| Formula | System | Functional | Remark | log10(r$_{net}$ / s⁻¹) per site at 150 °C, competing reactions neglected | log10(r$_{net}$ / s⁻¹) per site at 250 °C, competing reactions neglected | log10(r$_{net}$ / s⁻¹) per site at 350 °C, competing reactions neglected |
|---|---|---|---|---|---|---|
| hydroxylated monoclinic ZrO$_2$ ($\bar{1}$11) surface with a bridging OH density of 4.5 nm⁻² | reaction Ru(tmm)(CO)3 → Ru(tmm)(CO)2* + CO (Ru(tmm)(CO)3 = tricarbonyl(trimethylenemethane)ruthenium) at a full inhibitor layer of ethanol (bound by EtOH + OH* → C2H5O* + H2O; 4.5 per nm²), lateral cell area 1.33 nm², under 10 Pa of gas | transition-state theory on r²SCAN+rVV10 | not checked against measurements; a higher saddle may lie on the way; from a constrained structure, not a true saddle; other bonds change too; the constraint may raise the top; with estimated vibrations | -33.4 | -27.2 | -22.9 |